DFT results

At the HSE06-D3(BJ)//r²SCAN+rVV10 with a ωB97M-V cluster correction level, the reaction Si-H* + SiH(NMe2)3 → Si-SiH(NMe2)2* + HNMe2 (ligand exchange on a hydrogen-ended surface) on H-passivated Si(111) with a single H on every outermost Si atom (cell area 1.15 nm²) (remark: not checked against measurements) shows an energy of adsorption of the unreacted species (exothermic taken as negative) of -0.63 eV, an overall reaction energy ΔE (isolated reactants → isolated products) of 0.26 eV, an energy of the adsorbed products relative to the separated reactants, prior to desorption of -0.16 eV and a ΔE_des (gaseous product) of 0.42 eV.
According to HSE06-D3(BJ)//r²SCAN+rVV10, the reaction O-Fe(C5H5)* + H2S → O-Fe(SH)* + CpH (co-reactant's ligand exchange; following O-H* + FeCp2 → O-Fe(C5H5)* + CpH; the grafted Fe is bonded to one O and one OH of the surface) on hydroxylated (101) surface of α-cristobalite SiO₂, 4.9 OH nm⁻², all single silanols (1.63 nm² supercell) (remark: not checked against measurements) has a precursor-state adsorption energy before reaction (negative = bound) of -0.56 eV, a reaction energy ΔE, separated reactants → separated products of 0.03 eV, an E_rxn at the most stable site found (separated products vs. separated reactants) of -0.11 eV, a ΔE_rxn from the separated reactants to the adsorbed products, prior to desorption of -0.75 eV and an energy required to desorb the gaseous product of 0.79 eV.